DFT results

tungsten disilicide in I4/mmm, Cl bound to the Si vacancy, Cl next to 5 W and 5 Si, including the vacancy's formation, Cl taken from HCl with release of H2, removed Si referred to the pure element; r2SCAN+rVV10 on rescaled r2SCAN geometries (remark: not checked against measurements; vacancy energies converge slowly with the cell's size in this crystal); solution energy (without zero-point energy): 4.97 eV; solution energy (with zero-point energy from r2SCAN): 4.97 eV
iridium oxide in P4<sub>2</sub>/mnm, Pt incorporated on the O sublattice, rich limits set by the pure elements or spontaneous vacancies, ignoring other compounds; RPBE on r2SCAN geometries (remark: not checked against measurements); solution energy (Ir-rich, Pt from bulk Pt): 5.05 eV; solution energy (O-rich, Pt from bulk Pt): 5.96 eV
Ru2Al3 in I4/mmm, Mn on Al's site, the lowest of the inequivalent sites, rich limits set by the pure elements or spontaneous vacancies, ignoring other compounds; r2SCAN (remark: not checked against measurements); solution energy (Ru-rich, Mn from bulk Mn): -0.25 eV; solution energy (Al-rich, Mn from bulk Mn): 1.03 eV
niobium trialuminide in I4/mmm, Ta incorporated on the Al sublattice, the lowest of the inequivalent sites, rich limits set by the pure elements or spontaneous vacancies, ignoring other compounds; optB86b-vdW on r2SCAN geometries (remark: not checked against measurements); solution energy (Nb-rich, Ta from bulk Ta): 0.81 eV; solution energy (Al-rich, Ta from bulk Ta): 1.37 eV
WN in Pm-3m, Cl trapped at a vacancy of W, Cl next to 3 W and 7 N, host N displaced off the lattice sites, including the vacancy's formation, Cl taken from HCl with release of H2, removed W referred to the pure element; r2SCAN (remark: not checked against measurements); solution energy (without zero-point energy): 4.02 eV; solution energy (with zero-point energy): 4.03 eV
interstitial Ge solute atom in amorphous Si:H with c_H = 10 at.%, charge +2, Fermi level at mid-gap, mean over cells' lowest sites; HSE06 on r2SCAN geometries (remark: not checked against measurements; a learned potential made the glass; charge or spin leaves the guest in some cells); solution energy (against a free Ge atom): -3.02 eV
TaC in Fm-3m, He trapped at a vacancy of C, He next to 3 Ta and 3 C, including the vacancy's formation, He taken from He gas, removed C referred to the pure element; PBEsol on rescaled r2SCAN geometries (remark: not checked against measurements); solution energy (without zero-point energy): 4.17 eV; solution energy (with zero-point energy from r2SCAN): 4.25 eV
titanium silicon carbide in P6<sub>3</sub>/mmc, Zn interstitial; optB86b-vdW on r2SCAN geometries (remark: not checked against measurements); solution energy (against bulk Zn): 1.41 eV
TiSi2 in Cmcm, interstitial C, most stable site, C next to 3 Si and 2 Ti, C taken from diamond; r2SCAN (remark: not checked against measurements); solution energy (without zero-point energy): 2.43 eV
isolated Co atom dissolved interstitially in a-C:H (H atomic fraction 36%), charge +1, Fermi level at mid-gap, mean over cells' lowest sites; DD-PBE0 on r2SCAN geometries (remark: not checked against measurements; the glass is a bond-switching model); solution energy (against a free Co atom): -1.34 eV
interstitial Ag in p-OSG (SiCOH), CH3/Si = 2/3, charge +2, Fermi level at mid-gap, mean over cells' lowest sites; HSE06 on r2SCAN geometries (remark: not checked against measurements; the glass is a bond-switching model; this method may prefer other sites); solution energy (against a free Ag atom): 3.21 eV
NiSi2 in Fm-3m, Ge on Si's site; PBEsol on r2SCAN geometries (remark: not checked against measurements); solution energy (against bulk Ge and bulk Si): 0.49 eV
rhodium aluminide in Pm-3m, Ti incorporated on the Rh sublattice, rich limits set by the pure elements or spontaneous vacancies, ignoring other compounds; r2SCAN (remark: not checked against measurements); solution energy (Rh-rich, Ti from bulk Ti): 2.12 eV; solution energy (Al-rich, Ti from bulk Ti): 0.34 eV
a-TiO<sub>2</sub>, one triplet O2 molecule, at one cell's lowest site, centred 2.49 Å from the nearest atom of the undisturbed glass, closest contact O to O 2.69 Å; r2SCAN on r2SCAN+rVV10 geometries (remark: not checked against measurements; a learned potential made the glass; the search can miss sites where the gas takes an electron or reacts); solution energy (from the free gas, negative if bound): 0.38 eV
W in Im-3m, Os on W's site; PBEsol on r2SCAN geometries (remark: not checked against measurements); solution energy (against bulk Os): 0.81 eV
ruthenium monosilicide in Pm-3m, Zn incorporated on the Ru sublattice; PBEsol on r2SCAN geometries (remark: not checked against measurements); solution energy (against bulk Zn and bulk Ru): 3.22 eV